{"compound": "Zn5HgSe6", "space_group": "P1", "system": "neutral selenium vacancy defect (site 3 of 6), pure-element reservoirs, 24-atom supercell", "method": "vdW-DF2", "remark": "doubtful: it includes the strain energy of another functional's geometry", "defect formation energy [eV]": 0.16}
{"compound": "Ir6TiMg5(001) surface", "space_group": "Immm", "system": "d_slab = 6.5 Å", "method": "r2SCAN+D3(BJ)", "workfunction [eV]": 4.37}
{"compound": "Fe2CoPd3", "space_group": "P4/mmm", "system": "(110) surface, 5.6 Å film", "method": "PBEsol", "specific surface energy [J m-2]": 2.20}
{"compound": "PtGe2", "system": "(110) film, about 11 Å thick, with Ir for the outermost Pt", "method": "PBEsol", "density of states N(E) averaged over approximately EF ± 0.2 eV [states/eV per atom]": 0.460}
{"compound": "Ta12Y6ON23", "space_group": "Cm", "method": "r2SCAN", "density of states N(E) averaged over approximately EF ± 0.4 eV [states/eV per atom]": 0.170}
{"compound": "Nb2BiCsO7", "space_group": "Pmc21", "method": "LDA", "computed widest DOS gap near the Fermi level EF [eV]": 2.567, "computed energy gap between occupied and unoccupied states [eV]": 2.567}
{"compound": "Ti3Ta3C4Si2", "space_group": "P-3m1", "system": "neutral Si vacancy, 48-atom cell", "method": "PBEsol", "density of states N(E) averaged over approximately EF ± 0.4 eV [states/eV per atom]": 0.356}
{"compound": "WCo4NiSi9", "space_group": "R3m", "method": "v2-sregTM", "density of states N(E) averaged over approximately EF ± 0.4 eV [states/eV per atom]": 0.316}
{"compound": "La2Pt2Au", "space_group": "P4/mbm", "system": "neutral Au-on-La antisite, 30-atom cell, from the pure elements", "method": "r2SCAN", "defect formation energy [eV]": 2.59}
{"compound": "CdHg3Zn2Te6", "space_group": "Pm", "system": "neutral Hg interstitial, 24-atom cell, from the pure elements", "method": "SCAN", "remark": "doubtful: it includes the strain energy of another functional's geometry", "defect formation energy [eV]": 1.54}
{"compound": "BiCaO3(010) surface", "space_group": "P21/c", "system": "d_slab = 12.0 Å", "method": "PBEsol", "specific surface energy [J m-2]": 0.64}
{"compound": "IrRhPd", "space_group": "P-3m1", "system": "(10-10) surface, 4.7 Å film", "method": "HSE03", "computed band gap Eg [eV]": 0.00}